DFT results

A Cl atom (bonded to Nb; accepting an H bond from O; one of 5 alike) of intact adsorbed NbCl5 on hydroxylated α-Al2O3(0001), with 15.3 bridging OH per nm² (coverage 0.73 per nm²) was studied in r2SCAN+rVV10 (remark: a bond of the surface opens), where its bond length d(Cl-Nb) equals 2.36 Å, its H···A hydrogen-bond length (accepted from O) equals 2.16 Å and its z coordinate relative to the highest non-hydrogen atom of the slab without adsorbate equals 2.8 Å.